Simulation summary

formula, space group, system, method, remark, result
Ru-doped Pd(111) (one substitutional Ru in the topmost layer), -, -, RPBE on rescaled rev-vdW-DF2 geometries, "the same calculation in rev-vdW-DF2 missed its lab check on pure metals; magnetic, but relaxed without spin", "substitutional energy of Ru at the Pd site (μ_Ru and μ_Pd from the pure solids) 1.01 eV; seg. energy (ref. like site at depth 4.5 Å, negative favors this site) 0.45 eV"
"ZnO:Ca (P63mc, [Ca] = 1.2×10²¹ cm⁻³, 2.78% of Zn sites)", -, "periodic neutral impurities, r2SCAN lattice of the undoped host, spin-orbit coupling neglected", r²SCAN, not checked against measurements, "shift of the valence band maximum on doping, referenced to the host atomic cores -0.006 eV; band-unfolding weight of the VBM state 96 %; Ca character of the VBM 0.2 %; shift of the conduction band minimum on doping, referenced to the host atomic cores 0.081 eV; band-unfolding weight of the CBM state 96 %; atom-projected weight of Ca at the conduction band edge E_C 0.6 %"
amorphous InGaZnO4 of low density (5.53 g/cm³), -, "O atom (neighbours Ga at 1.82 Å (which has 4 O), Ga at 1.89 Å (3 O), In at 2.06 Å (5 O); 3.01 Å from the defect) at an O vacancy (charge 0; the missing O was bonded to 2 In, 1 Ga and 1 Zn; nearest metals Ga at 1.4 Å, Zn at 1.6 Å, In at 2.5 Å, In at 2.9 Å and Ga at 3.1 Å)", LAK on r2SCAN geometries, such values missed their lab check; a learned potential made the glass, ¹⁷O QCC (C_Q) 4.77 MHz; asymmetry η_Q of the quadrupole coupling tensor 0.42
"ZrO2 with the monoclinic P21/c structure, La acceptors on 6.25% of the cation sublattice, O-site vacancies (1.56%) providing charge compensation", -, "in-plane lattice fixed to the polar phase's (111) plane at 0% biaxial strain, most stable orientation of this phase, one Zr30La2O63 special quasirandom structure", r²SCAN, not checked against measurements, "min(a_pc, b_pc, c_pc) 4.984 angstrom; intermediate pseudocubic lattice parameter 5.134 angstrom; longest pseudocubic lattice constant 5.329 angstrom"
Si substituting for Co at the Σ3 (112)[1-10] symmetric tilt grain boundary in fluorite CoSi2, -, 2.89 at/nm² of solute, LAK + Landauer transport, the same calculation in r2SCAN missed its lab check on pure metals' clean boundaries; the solute changed the boundary's structure; may not be converged, RA_doped − RA_clean 0.12 fΩ m²; area-normalized resistance 1.92 fΩ m²; average probability of electron reflection 60.8 %; Landauer conductance per unit area 0.3164 ×10¹⁵ S/m²
m-Hf0.5Zr0.5O2 (space group P21/c) with substitutional Gd at 3.12% of cation sites and F at 1.56% of anion sites, -, "unstressed, disorder represented by a single Zr16Hf15GdO63F quasirandom cell", r2SCAN+rVV10, not checked against measurements, B_VRH 177 GPa; G_H 96 GPa
isolated Cs⁰–Ta⁰ atom pair, -, "lowest-lying state found, unrestricted orbitals", scalar-relativistic r2SCAN, -, ⟨S²⟩ at 0.9 Å 2.01; ⟨S²⟩ at 1 Å 2.01; ⟨S²⟩ at 1.1 Å 2.02; ⟨S²⟩ at 1.2 Å 2.02; ⟨S²⟩ at 1.3 Å 6.02; ⟨S²⟩ at 1.4 Å 6.02
ethanol adsorbed on clean Co(0001), -, "molecular adsorption, coverage 1.19 nm⁻²", vdW-DF2, the same calculation in r2SCAN+rVV10 missed its lab check, binding energy to the surface (negative if bound) -0.47 eV
wurtzite GaN containing 8.33 at.% iron relative to total cations, -, "zero pressure, one Ga44Fe4N48 SQS, single-domain state", PBEsol, "not checked against measurements; the gap is narrow, which makes responses unsure", e33 0.75 C m⁻²; e31 -0.42 C m⁻²; e15 -0.26 C m⁻²; effective e31 of a clamped film -0.62 C m⁻²
dissociation of adsorbed CH3C(CH)NC(CH3)(O)O into adsorbed CH3C(CH)NC(CH3)O and O on Cu(111), -, -, r2SCAN+rVV10//rev-vdW-DF2, the same calculation in rev-vdW-DF2 missed its lab check, activation barrier relative to the adsorbed reactant 0.21 eV
bare Ru(0001), -, "inhibitor layer of 1,2-ethanedithiol (bound by ethanedithiol → C2H5S2* + ½ H2), 1.57 nm² cell", r2SCAN+rVV10, this method missed its lab check on layers' densities and losses, "saturation coverage, until sites run out or further molecules gain over 2.0 eV less than the first 3.2 molecules per nm²"
Pd5HgSe, P4/mmm, r2SCAN structure, PBEsol + Boltzmann transport with a constant mean free path, the same calculation in r2SCAN missed its lab check, effective carrier density derived from the magnitude of the averaged Hall coefficient at 295 K 2.71 ×10²² cm⁻³; Hall mobility μ_H at 295 K per nanometer of mean free path 0.844 cm2/V·s